Computed values

TASK predicts that Ca3Al3Ge2NbO14 (No. 150) (remark: doubtful) has a m_e* of 3.38 m_e.